With rev-vdW-DF2, we obtain for CsSb(SO₄)₂ (space group #147) a crystal density of 3.68 g/cc and an energy relative to competing phases of 33 meV/atom.
With r²SCAN+rVV10, we obtain for ZnInPS (space group #160) (temperature: 300, grain: 20) a r2SCAN Boltzmann-transport lattice thermal conductivity κ_l along the best-conducting direction at 300 K of 16.90 W/(m·K), a direction-averaged phonon thermal conductivity of the isotopically pure crystal at 300 K from the Boltzmann transport equation with r2SCAN of 15.66 W/(m·K), a four-phonon contribution to the total scattering rate of heat-carrying phonons at 300 K (BTE, r2SCAN) of 16.7 %, a κ-weighted median phonon MFP (r2SCAN, BTE, 300 K) of 186.5 nm, an aa component of the lattice thermal conductivity tensor at 300 K (BTE with r2SCAN force constants) of 14.67 W/(m·K) and a κ_ph(300 K) parallel to b from the Peierls–Boltzmann equation at the r²SCAN level of 14.67 W/(m·K).